{"compound": "In5As3S3", "space_group": "Pm", "system": "Zn substituting for In (next to 4 As), 1 in 15", "method": "DFT-r2SCAN", "substitution energy [eV]": 0.74}
{"compound": "(10-10)-oriented Y3PtAu2In3 surface", "space_group": "P-62m", "system": "19.9 Å slab", "method": "DFT-PBEsol", "remark": "doubtful", "density of states within about 0.2 eV of the Fermi level [states/eV per atom]": 0.644}
{"compound": "Zn3S2Se", "space_group": "P3m1", "system": "Bi substituting for Se, 1 in 4", "method": "DFT (LDA)", "remark": "doubtful: it includes the strain energy of another functional's geometry", "substitution energy [eV]": 3.16}
{"compound": "PuSb", "space_group": "Fm-3m", "method": "DFT-r2SCAN", "energy of formation [eV/atom]": -1.04, "observed": "formation enthalpy -0.77732 eV/atom (298 K)"}
{"compound": "Sr4Sn4O11", "space_group": "Pm", "method": "DFT-PBEsol", "shear modulus (Hill average) [GPa]": 65.89, "Young's modulus (Hill average) [GPa]": 167.4, "Poisson's ratio (Hill average)": 0.271}
{"compound": "hexagonal delafossite ScCuO2", "system": "Re incorporated on the Sc sublattice (Re(Sc)), x_Re = 25%", "method": "PBEsol+SOC", "remark": "doubtful: the moment doesn't fit the electron count, so bands are partly filled on this k-mesh", "net spin moment of the cell [μB]": 1.691, "largest spin moment on one atom [μB]": 1.475, "largest orbital moment on one atom, in size [μB]": 0.098}
{"compound": "spinel CdIn2Se4", "space_group": "Fd-3m", "system": "neutral In-on-Cd antisite, 28-atom cell, from the pure elements", "method": "DFT (LDA)", "remark": "doubtful: it includes the strain energy of another functional's geometry", "defect formation energy [eV]": 0.20}
{"compound": "BaLa2SnO6", "space_group": "P21/c", "system": "(001) surface, 8.7 Å film", "method": "HISS", "calculated smallest direct gap [eV]": 4.370}